Calculated properties

Ge₃Se₂Te (space group No. 156), P at the Se position (site 2 of 2), 1 out of 8
functional: MACE-MPA-0 (machine-learned potential)
remark: doubtful: it includes the strain energy of another functional's geometry
substitution energy E_sub: 0.88 eV

AuO₄P (space group No. 15)
functional: N12
remark: doubtful: it relaxed to a cell whose proportions differ from the given one's by over 8%
Debye temperature derived from elastic moduli: 233.5 K

CsKTl2Se4 (space group I422)
functional: HSE03
calculated bandgap energy: 1.82 eV

HfN₅Ti₃Zr (space group No. 160), neutral H interstitial, 40-atom supercell, referenced to the pure elements
functional: r²SCAN+D3(BJ)-ATM+SOC
remark: doubtful: it includes the strain energy of another functional's geometry
formation energy E_f: 1.60 eV

AlB2-type TiB2 (space group P6/mmm), As substituting for Ti, 1 in 8
functional: r2SCAN
mean density of states in a window of roughly ±0.4 eV centred on E_F: 0.156 states/eV per atom

I₅InTl₄, (010) slab, ~10 Å thick, outermost In replaced by Na
functional: HISS
electron affinity: 2.76 eV

PtTa, (110) slab, ~9 Å thick ({11-22} of the parent hexagonal lattice), outermost Pt replaced by Cu
functional: HSE06
mean density of states in a window of roughly ±0.2 eV centred on E_F: 0.532 states/eV per atom

Cu3Au-type Pt₃Sn, Al at the Sn position, 1 out of 8
functional: r²SCAN-L
remark: doubtful: it includes the strain energy of another functional's geometry
substitution energy E_sub: -1.15 eV

B11 TiAu (space group P4/nmm), As substituting for Ti, 1 in 16
functional: r2SCAN
lattice parameter a: 3.315 Å
lattice parameter c: 6.133 Å
mean dopant-site bond length (CN = 14): 3.015 Å
change in average atomic volume: 0.139 %

AuCu₃Pd₂ (space group No. 123), Zn at the Pd position, 1 out of 8
functional: PBEsol
substitution energy E_sub: -0.21 eV

N₄Ta₂Zn (space group No. 227), neutral N vacancy, 28-atom supercell, referenced to the pure elements
functional: r2SCAN
formation energy E_f: 3.05 eV

InNi₂Sn₃ (space group No. 224)
functional: HSE06
remark: doubtful
formation energy referenced to the Fm-3m phases of NiSn₂ and NiIn₂: -37.98 meV atom⁻¹

CaIn₂LaRh₄ (space group No. 187)
functional: HSE06
calculated bandgap energy: 0.00 eV

Ca₂Ir₃RuSi₄ (space group No. 115), La at the Ca position, 1 out of 8
functional: r²SCAN+SOC
mean density of states in a window of roughly ±0.4 eV centred on E_F: 0.430 states/eV per atom

Ni₅Sn (space group No. 155), neutral Ni vacancy (next to 9 Ni and 3 Sn), 24-atom supercell
functional: r2SCAN
mean density of states in a window of roughly ±0.4 eV centred on E_F: 1.087 states/eV per atom
spin polarization near the Fermi level: -48.54 %
largest on-site spin moment: 0.551 μB

MoNb₅W₄(101) slab (space group No. 123), t_film = 9.4 Å
functional: r2SCAN
mean density of states in a window of roughly ±0.2 eV centred on E_F: 0.847 states/eV per atom